Simulation summary

Compound; Space group; Functional; Result; lab value
cobaltaustinite (CaCo(AsO4)(OH)); -; r2SCAN+U; "shear elastic modulus 49.4 GPa; Young's modulus (Y) 127 GPa; ν 0.29; D_calc 4.24 g/cm³; B 97.6 GPa; AU 0.11"; density 4.24 g/cm³ (cobaltaustinite, calculated from X-ray cell)
Mn6FeSnN2; P4/mmm; r2SCAN meta-GGA; "free-carrier plasma frequency 3.09 eV; root-mean-square Fermi velocity 3.71 ×10⁵ m/s; ρ0 × λ 21.4 ×10⁻¹⁶ Ω m²; lowest Drude plasma frequency 2.98 eV; ωp,max 3.15 eV; figure of merit ρλ along the optimal transport axis 20.6 ×10⁻¹⁶ Ω m²"; -
tetragonal Ac4NiAl3O12; I4/mmm; r2SCAN+U; electron band mass 6.30 m_e; -
orthorhombic Mg(HF2)2; Fddd; r2SCAN meta-GGA; "me*[100] 0.50 m_e; effective mass of electrons along the crystallographic b axis 0.52 m_e; electron effective mass along the c axis 0.57 m_e"; -
orthorhombic Nb3RhN; Cmcm; r2SCAN meta-GGA; "free-carrier plasma frequency 3.60 eV; root-mean-square Fermi velocity 3.09 ×10⁵ m/s; ρ0 × λ 12.6 ×10⁻¹⁶ Ω m²; lowest Drude plasma frequency 3.16 eV; ωp,max 4.22 eV; figure of merit ρλ along the optimal transport axis 9.86 ×10⁻¹⁶ Ω m²"; -
monoclinic TlCdO(AsO4); C2/c; r2SCAN meta-GGA; "electron effective mass at 2° from the c axis 0.25 m_e; effective mass of electrons along the crystallographic b axis 0.26 m_e; electron effective mass at 2° from the normal to the bc plane 0.30 m_e"; -
rhombohedral NiTi3Sb2(PO4)6; R3; r2SCAN+U; "abs(m_spin) on Ni (SOC) 1.70 μB; total spin moment (SOC included) 4.00 μB per formula unit"; -
monoclinic Ni2MnCl6; C2/m; r2SCAN+U+rVV10; Curie–Weiss temperature 5.3 K; -